Calculated properties

- ferroelectric orthorhombic hafnium dioxide, V_O defect, charge +1, spin 1/2, on the O site with 3 Hf at a mean 2.10 Å, about C1 symmetry, nucleus: O with 4 Hf at 2.09 to 2.34 Å, 4.49 Å from the atom with the most spin: DD-PBE0 on HSE06 geometries (remark: the electron may be partly the host's own; the sign means little, as η is near 1) ¹⁷O quadrupolar coupling constant C_Q 0.96 MHz
- low quartz (silicon dioxide), Cu_i–N_O pair, charge +1, spin 1/2, about C1 symmetry, nucleus: O with 2 Si at 1.64 to 1.67 Å and 1 Cu at 2.20 Å, 2.2 Å from the atom with the most spin: HSE06 (remark: the sign means little, as η is near 1) ¹⁷O quadrupolar coupling constant C_Q -4.76 MHz, η_Q 1
- monoclinic zirconium oxide (P2_1/c), Fe_Zr defect, charge +2, spin 3, about C1 symmetry, nucleus: O with 1 Fe at 1.80 Å and 2 Zr at 2.18 to 2.21 Å, 1.8 Å from the atom with the most spin: r2SCAN on HSE06 geometries ¹⁷O quadrupolar coupling constant C_Q -4.06 MHz, net unpaired spin inside the atomic Voronoi polyhedron 0.184 electrons
- sapphire (aluminium oxide), C_O defect, charge -1, spin 1/2, about C2 symmetry, nucleus: O with 4 Al at 1.80 to 2.09 Å, 2.64 Å from the atom with the most spin, mean of 2 alike: PBEsol on HSE06 geometries (remark: the sign means little, as η is near 1) ¹⁷O quadrupolar coupling constant C_Q -1.82 MHz
- wurtzite ZnO (P63mc), vacancy of Zn next to interstitial H, charge +1, spin 1, about Cs symmetry, nucleus: O with 4 Zn at 1.95 to 1.98 Å, 3.04 Å from the atom with the most spin, mean of 2 alike: r2SCAN on HSE06 geometries ¹⁷O quadrupolar coupling constant C_Q -0.67 MHz, net unpaired spin inside the atomic Voronoi polyhedron 0.041 electrons